When an O atom (bonded to 2 Ga and 1 Zn at 1.83 to 1.96 Å) in low-density a-InGaZnO₄ (ρ = 5.24 g/cm³) (defect-free, melt-quenched sample 1) is calculated with LAK on r2SCAN geometries (remark: such values missed their lab check; a learned potential made the glass), the NQCC C_Q for ¹⁷O is 4.69 MHz.